Computed values

At the DFT (r2SCAN) level, triclinic nickel titanium oxide NiTi$_{7}$O$_{16}$ in P$\bar{1}$ shows a magnetization M of 0.00 Bohr magnetons per atom.